Computed values

Task: estimate the r2SCAN meta-GGA result for amorphous B13Co10Fe77 (remark: a learned potential made the glass).
Answer: mass density ρm 7.554 g cm⁻³, average CN 12.4, average distance between bonded atoms 2.511 Å and formation energy 0.0597 eV/atom

Task: estimate the r2SCAN with HSE06's shift result for amorphous Ga27Ge5Te47Se21 (remark: a learned potential made the glass; this method failed a lab check: Tauc gap, between like materials).
Answer: theoretical optical gap E_opt from Tauc extrapolation 0.775 eV

Q: What does r2SCAN with HSE06's shift give for amorphous N50O7Si43 (ρ = 2.838 g/cm³) (remark: a learned potential made the glass; this method failed a lab check: refractive index)?
A: The refractive index at 633 nm is 2.040.

Task: estimate the r2SCAN meta-GGA result for amorphous Si0.83Ge0.17O2 (remark: a learned potential made the glass).
Answer: low-frequency dielectric constant 4.29